{"compound": "BiSbSeTe₂", "space_group": "P2/m, #10", "system": "isolated sheet, layer number N = 1", "method": "r2SCAN+D3(BJ)", "cleavage energy [J/m2]": 0.31}
{"compound": "CdI2-type hafnium(IV) selenide", "system": "isolated sheet, 3L", "method": "PBE+D3(BJ)", "cleavage energy [J/m2]": 0.47}
{"compound": "Bi₂InSbTe₆", "space_group": "Cm, #8", "system": "isolated sheet, layer number N = 1", "method": "PBE+D3(BJ)", "cleavage energy [J/m2]": 0.45}
{"compound": "GeC", "space_group": "P63/mmc", "system": "sheet, 2 layers", "method": "LDA", "cleavage energy [J/m2]": 0.21}
{"compound": "AuAlSe2", "space_group": "Pmn21", "system": "sheet, 3 layers", "method": "PBE+D3(BJ)", "cleavage energy [J/m2]": 0.43}
{"compound": "W₂S₃Se", "space_group": "Cm, #8", "system": "isolated sheet, layer number N = 1", "method": "rev-vdW-DF2", "cleavage energy [J/m2]": 0.43}
{"compound": "InGaSe₂", "space_group": "R3m, #160", "system": "isolated sheet, layer number N = 1", "method": "PBE+D3(BJ)", "cleavage energy [J/m2]": 0.32}
{"compound": "ZnI₂ (zinc(II) iodide)", "space_group": "P4₂/nmc, #137", "system": "isolated sheet, 2L", "method": "rVV10", "cleavage energy [J/m2]": 0.28}
{"compound": "BiSbTe₃", "space_group": "R3m, #160", "system": "isolated sheet, 2L", "method": "PBE+D3(BJ)", "cleavage energy [J/m2]": 0.47}
{"compound": "NbSe₂ (niobium(IV) selenide)", "space_group": "P6₃/mmc, #194", "system": "isolated sheet, 4L", "method": "PBE+D3(BJ)", "cleavage energy [J/m2]": 0.66}
{"compound": "In₂TeSe", "space_group": "R3m, #160", "system": "isolated sheet, 3L", "method": "PBE+D3(BJ)", "cleavage energy [J/m2]": 0.31}
{"compound": "WMoO6", "space_group": "Pm", "system": "sheet, 2 layers", "method": "rVV10", "cleavage energy [J/m2]": 0.47}
{"compound": "α-TiNI", "space_group": "Pmmn", "system": "sheet, 1 layer", "method": "PBE+D3(BJ)", "cleavage energy [J/m2]": 0.32}
{"compound": "Sb₂Te₃ (diantimony tritelluride)", "space_group": "R3̄m, #166", "system": "isolated sheet, 2L", "method": "CHGNet 0.3.0+D3(BJ) (machine-learned potential)", "cleavage energy [J/m2]": 0.38}
{"compound": "GaAlTe2", "space_group": "P3m1", "system": "sheet, 1 layer", "method": "PBE+D3(BJ)", "cleavage energy [J/m2]": 0.30}
{"compound": "HfSeTe", "space_group": "P3m1, #156", "system": "isolated sheet, 4L", "method": "PBE+D3(BJ)", "cleavage energy [J/m2]": 0.48}
{"compound": "α-germanium(II) selenide", "space_group": "Pnma, #62", "system": "isolated sheet, 2L", "method": "rev-vdW-DF2", "cleavage energy [J/m2]": 0.50}
{"compound": "ReSTe", "space_group": "R3m, #160", "system": "isolated sheet, 2L", "method": "PBE+D3(BJ)", "cleavage energy [J/m2]": 0.66}
{"compound": "CdCl2-type NiCl2", "space_group": "R-3m", "system": "sheet, 2 layers", "method": "LDA", "cleavage energy [J/m2]": 0.15}
{"compound": "Ge₂SeTe", "space_group": "P2₁/m, #11", "system": "isolated sheet, layer number N = 1", "method": "rev-vdW-DF2", "cleavage energy [J/m2]": 0.48}
{"compound": "SnMoS₄", "space_group": "Cm, #8", "system": "isolated sheet, layer number N = 1", "method": "PBE+D3(BJ)", "cleavage energy [J/m2]": 0.47}
{"compound": "PtS₂ (platinum disulphide)", "space_group": "P3̄m1, #164", "system": "isolated sheet, 2L", "method": "PBE+D3(BJ)", "cleavage energy [J/m2]": 0.61}
{"compound": "Sn4S7Se", "space_group": "Cm", "system": "sheet, 1 layer", "method": "MACE-MPA-0+D3(BJ) (machine-learned potential)", "cleavage energy [J/m2]": 0.36}
{"compound": "InS (indium(II) sulfide)", "space_group": "P6₃/mmc, #194", "system": "isolated sheet, 3L", "method": "MACE-MPA-0+D3(BJ) (machine-learned potential)", "cleavage energy [J/m2]": 0.33}